First-principles data

| Formula | Symmetry | Case | Theory | Result |
|---|---|---|---|---|
| In$_5$PAsSb$_3$ | Imm2 | under 1 GPa pressure | hybrid DFT (HSE06) | lattice constant a 4.454 Å; lattice constant b 4.455 Å; lattice constant c 31.33 Å; density 5.583 g/cm³; mean distance to the nearest neighbour 2.707 Å; mean distance from the In site to its 4 nearest neighbours 2.725 Å |
| Ga$_2$GeTe | I$\bar{4}$2d | - | DFT (r2SCAN) | lattice constant a 5.962 Å; lattice constant c 11.94 Å; density 5.317 g/cm³; mean distance to the nearest neighbour 2.515 Å; shortest distance from Ga to its first shell of neighbours 2.438 Å; longest distance from Ga to its first shell of neighbours 2.745 Å |